Calculated properties

PBEsol ΔSCF on r²SCAN+rVV10 geometries run on bare wurtzite ZnO(10-10), surface Zn atom (bonded to 3 O, and to N of the adsorbate; 0.1 Å above the adsorbate-free surface's top heavy atom; one of 2 alike) beside the adsorbed product of the step SiH(NMe2)3 → SiH(NMe2)2* + NMe2*, coverage 0.75 per nm² (remark: its lab check passed, but had no case like this; its calibration, in a metal, may not carry over; the product may have lower forms) finished: Zn 2p3/2 core-level binding energy (CLBE, from the surface's pre-adsorption vacuum level, aligned to one measured peak) = 1025.89 eV